DFT results

InGa2AlO6 (Cm) | HSE06@PBE | calculated widest gap near the Fermi level: 3.792 eV | calculated gap between filled and empty levels: 3.792 eV